First-principles data

Cs$_{2}$ZrF$_{4}$I$_{2}$ (P4/mmm, No. 123) (fixed Cs$_{2}$ZrF$_{4}$Br$_{2}$ cell) was studied in DFT-PBE, where its DOS at the Fermi level equals 0.439 states/eV per atom.
GaInAl2N4 (P4/mmm) (at 2 GPa) was studied in DFT-PBEsol (remark: doubtful), where its hole effective mass (harmonic mean over directions) equals 0.483 mₑ.